Computed values

Compound	System	Method	Remark	Result
clean W(110) surface	reaction Si(OH)(OtBu)3 → Si(OtBu)3* + OH* (Si(OH)(OtBu)3 = tris(tert-butoxy)(hydroxy)silane), 1.13 nm² supercell	r2SCAN+rVV10	not checked against measurements	reaction energy (from the separated reactants to the adsorbed products) -2.61 eV
clean Si(001)-2×1, with one Ga atom just under the site	reaction PH3(g) → PH2* + H* (dissociative adsorption) at the two atoms of one dimer (bare Si and bare Si), 2.36 nm² cell	r2SCAN+rVV10	not checked against measurements	reaction energy (from the separated reactants to the product) -2.31 eV
reaction Co(iPr-amd)* → Co* + iPr-amd* on Co(0001)	iPr-amd: N,N'-diisopropylacetamidinate	RPBE//rev-vdW-DF2	this method puts whole depositions too far uphill	reaction energy (each species adsorbed separately) 0.16 eV
chlorinated α-Al2O3(0001), with 5.1 terminal Cl and 5.1 bridging OH per nm²	etch step *AlCl + *OH + HCl(g) → *AlCl-Cl + H2O(g) (HCl turning OH into H2O), 1.37 nm² cell	rev-vdW-DF2//r2SCAN+rVV10	not checked against measurements; the product is barely a minimum	reaction energy (from the separated reactants to the adsorbed products, before desorption) 1.13 eV
H-covered Si(111) with one adatom bound to each topmost Si	etch step (*Si)SiHCl2 → *SiH + SiCl2(g) (SiCl2 leaving), 1.15 nm² surface cell	HSE06-D3(BJ)//r2SCAN+rVV10 with a ωB97M-V cluster correction	r2SCAN+rVV10 missed its lab check on desorption	reaction energy (to the separated products) 1.84 eV; desorption energy of the gaseous product 0.39 eV
Si(001)-(2×1)-H surface	reaction H* + H* → H2(g) (recombinative desorption) at the two atoms of one dimer (Si-H and C-H), 2.36 nm² surface cell	ωB97M-V//r2SCAN+rVV10	not checked against measurements	reaction energy (to the separated products) 2.45 eV; reaction energy (to the adsorbed products, before desorption) 2.39 eV; desorption energy of the gaseous product 0.05 eV
Si(001)-(2×1):H with one Ge atom in the nearest like top-layer position not directly bonded to the reaction site, which is itself not part of the H coverage	reaction Cl* + H* → HCl(g) (recombinative desorption) at the two atoms of one dimer (Si-Cl and Si-H), 2.36 nm² surface cell	HSE06-D3(BJ)//r2SCAN+rVV10 with a ωB97M-V cluster correction	not checked against measurements	reaction energy (to the separated products) 3.12 eV
clean Mo(110) surface	reaction CHO2* → CHO* + O* at a full inhibitor layer of HCOOH (bound by HCOOH → CHO2* + ½ H2; 7.2 per nm²), 1.54 nm² supercell	rev-vdW-DF2//r2SCAN+rVV10	r2SCAN+rVV10 missed its lab check on layers' densities and losses; the products may lie far above their lowest places	reaction energy (to the adsorbed products) 1.55 eV
phosphosilicate glass with one P to eight Si (modelled as Si32P4O74)	reaction Si-O + H2 → Si-H + H-O of one molecule with one Si-O bond, at one 1.63 Å bond picked for a low transition state, with the attacked Si bonded to 4 O, and the leaving O to 2 Si at an angle of 127° to the bond	r2SCAN on r2SCAN+rVV10 geometries	the same calculation in r2SCAN+rVV10 missed its lab check on reaction energies; the glass is a bond-switching model	reaction energy (from the free gas and the empty glass, negative if favourable) 1.03 eV
surface reaction Ta(NH)F3(a) → Ta(NH)F2(a) + F(a) on the N termination of ε-TaN(10-11)	-	optB88-vdW//rev-vdW-DF2	this method puts whole depositions too far uphill	reaction energy (each species adsorbed separately) -0.52 eV
clean Ru(0001) surface	reaction HfCp(NMe2)3 → C11H22HfN3* + H* (by C-H scission; HfCp(NMe2)3 = (cyclopentadienyl)tris(dimethylamido)hafnium) at a full inhibitor layer of benzaldehyde (bound by benzaldehyde → C7H5O* + ½ H2; 2.5 per nm²), less one molecule per cell,, 1.57 nm² supercell	r2SCAN+rVV10	not checked against measurements	reaction energy (from the separated reactants to the adsorbed products) -1.06 eV
the reaction MoO2(NH2)Br* + H* → MoO2(NH2)* + HBr* on Mo/N-terminated β-Mo2N(001)	-	RPBE//rev-vdW-DF2	this method puts whole depositions too far uphill	reaction energy (each species adsorbed separately) 2.22 eV
MoCl(a) → Mo(a) + Cl(a) step on a hexagonal MoSi2(10-11) slab terminated by Si	-	rev-vdW-DF2	this method puts whole depositions too far uphill	reaction energy (each species adsorbed separately) 0.74 eV
the reaction NH3* + O* → NH2* + OH* on N/Ti-terminated TiN(100)	-	RPBE//rev-vdW-DF2	not checked against measurements	reaction energy (each species adsorbed separately) 0.26 eV
reaction CuO(Cp)* → Cu(Cp)* + O* on Cu(111)	-	RPBE//rev-vdW-DF2	this method puts whole depositions too far uphill	reaction energy (each species adsorbed separately) -0.43 eV
decomposition of surface-bound SiHCl3 to surface-bound SiHCl2 and chlorine adatom on Ir(111)	-	r2SCAN+rVV10//rev-vdW-DF2	not checked against measurements	reaction energy (each species adsorbed separately) -1.64 eV
elementary step *Al(N(CH3)2) + *H → *Al + *HN(CH3)2 on the Al/Rh termination of RhAl(110)	-	optB88-vdW//rev-vdW-DF2	this method puts whole depositions too far uphill	reaction energy (each species adsorbed separately) 0.69 eV
a-HfO2 with an OH site density of 6.7 sites/nm²	reaction O-H* + Hf(NEtMe)4 → O-Hf(NEtMe)3* + HNEtMe (Hf(NEtMe)4 = tetrakis(ethylmethylamido)hafnium) at a full inhibitor layer of aniline (bound by aniline + OH* → C6H6N* + H2O; 4.2 per nm²), less one molecule per cell,, 1.19 nm² supercell	HSE06-D3(BJ)//r2SCAN+rVV10	not checked against measurements; a surface atom is drawn up, over an unknown barrier; one patch of a glass that a learned potential made	reaction energy (from the separated reactants to the adsorbed products) -0.35 eV; reaction energy (from the separated reactants to the separated products) 0.56 eV
the reaction AlCl* + H* → Al* + HCl* on Al-terminated γ-TiAl(110)	-	optB88-vdW//rev-vdW-DF2	this method puts whole depositions too far uphill	reaction energy (each species adsorbed separately) 2.52 eV
SiH2Cl_ads → SiHCl_ads + H_ads on silicon-terminated TiSi2(111) with the C54 structure	-	optB88-vdW//rev-vdW-DF2	not checked against measurements	reaction energy (each species adsorbed separately) -0.18 eV
a-SiO2 with an OH site density of 4.1 sites/nm²	reaction benzotriazole → C6H4N3* + H* (by N-H scission, opening one of the surface's Si-O bonds), 1.45 nm² supercell	ωB97M-V//r2SCAN+rVV10	not checked against measurements; one patch of a glass that a learned potential made; the slab has a lower form	reaction energy (from the separated reactants to the adsorbed products) -0.37 eV
the reaction BO* → B* + O* on Si-terminated MnP-type RhSi(011) (axes b < a < c)	-	optB88-vdW//rev-vdW-DF2	not checked against measurements	reaction energy (each species adsorbed separately) 2.34 eV
the reaction Al(C2H5)(Cp)* → Al(Cp)* + C2H5* on Al/Co-terminated CoAl(110)	-	r2SCAN+rVV10//rev-vdW-DF2	this method puts whole depositions too far uphill; the slab's lower magnetic state isn't used	reaction energy (each species adsorbed separately) 0.42 eV
the reaction Al(C2H5)2(MeCp)* → Al(C2H5)(MeCp)* + C2H5* on Al/Sc-terminated Al3Sc(111)	-	optB88-vdW//rev-vdW-DF2	this method puts whole depositions too far uphill	reaction energy (each species adsorbed separately) -0.03 eV
ZnF2(110)	ligand transfer F* + AlCl(CH3)2 → Cl* + AlF(CH3)2, which hands Cl to a top Zn atom (originally bonded to 5 F), 1.65 nm² surface cell	rev-vdW-DF2//r2SCAN+rVV10	not checked against measurements; the product has a lower form	reaction energy (from the separated reactants to the separated products) 0.05 eV; desorption energy of the gaseous product 1.50 eV
MoO2Cl2* + SiI3* -> MoO2Cl* + SiClI3* on Si-terminated Mo3Si (110)	-	rev-vdW-DF2	this method puts whole depositions too far uphill	reaction energy (each species adsorbed separately) 0.10 eV
loss of one H from AlH2(N(CH3)2)* to form AlH(N(CH3)2)* and H* on mixed Al/Ni-terminated NiAl(110)	-	r2SCAN+rVV10//rev-vdW-DF2	this method puts whole depositions too far uphill	reaction energy (each species adsorbed separately) -0.06 eV
amorphous Si3N4 with 4.3 NH2 and 4.3 NH per nm²	reaction AsH3 → AsH2* + H* (with the H going to the surface's N, opening one of the surface's Si-N bonds), 1.16 nm² cell	ωB97M-V//r2SCAN+rVV10	not checked against measurements; its edge-sharing tetrahedra may be unusually reactive; one patch of a glass that a learned potential made; the slab has a lower form	reaction energy (from the separated reactants to the adsorbed products) -0.10 eV
Rh–CH2CHCCH2 bond cleavage in adsorbed Rh(CH2CHCCH2), giving Rh* + CH2CHCCH2*, on Rh(111)	-	RPBE//rev-vdW-DF2	this method puts whole depositions too far uphill	reaction energy (each species adsorbed separately) 0.15 eV
*AlH3F → *AlH2F + *H on the Al/Ir-terminated IrAl(110) facet	-	rev-vdW-DF2	this method puts whole depositions too far uphill; a bond is so stretched that an adsorbate may be little more than its pieces	reaction energy (each species adsorbed separately) -0.43 eV
OH-terminated wz-CoO(0001), 5.7 bridge-bonded OH per nm², a model for cobalt's native oxide	reaction OH* + BuPO3H2 → O2P(OH)Bu* + H2O (BuPO3H2 = butylphosphonic acid), 1.40 nm² supercell	rev-vdW-DF2//r2SCAN+rVV10	not checked against measurements; this method nearly closes the oxide's gap	reaction energy (from the separated reactants to the adsorbed products) -2.29 eV; reaction energy (from the separated reactants to the separated products) -1.14 eV; desorption energy of the gaseous product 1.14 eV
clean InAs(110)	reaction Mg (adatom) + In (top layer) → Mg (top layer) + In (adatom) (an adatom's exchange into the top layer), 1.57 nm² cell	HSE06-D3(BJ)//r2SCAN+rVV10	not checked against measurements	reaction energy -0.76 eV